Computed values

## tetragonal Mn4Fe2Ga3 (I4/mmm, no. 139)
DFT-r2SCAN results
mean atomic volume: 13.7 Å³/atom